crystal; case; functional; remark; ⁷¹Ga quadrupolar coupling constant C_Q [MHz]
a-InGaZnO₄; "Ga atom (bonded to 4 O; 3.81 Å from the defect) at an O vacancy holding one H (charge +1; as H on metal; the missing O was bonded to 1 In and 2 Zn; nearest metals Zn at 2.0 Å, In at 2.1 Å, Zn at 2.3 Å, Ga at 2.8 Å and Ga at 3.0 Å)"; HSE06 on r2SCAN geometries; "such values missed their lab check; a learned potential made the glass"; 10.1